Calculated properties

hydroxyl-covered hexagonal La₂O₃(0001) (OH coverage 10.0 nm⁻²), aniline adsorbed, 1.20 nm² surface unit cell by r2SCAN+rVV10 (remark: includes a rearrangement of the surface; the slab has a lower form; the surface has many forms, and lower ones may exist) => minimum N(molecule)–La(surface) distance 2.86 Å, minimum H(molecule)–O(surface) distance 1.85 Å, adsorbate net charge from Bader analysis -0.01 e